{"formula": "Ag2B2TeS2Se", "sg": "No. 5", "xc": "PET-OMat-S (machine-learned potential)", "remark": "doubtful: the cell and its end members may not have kept one structure", "energy of mixing from Ag2B2S3Se and Ag2B2Te3Se in the C2 structure [meV/atom]": -3.221}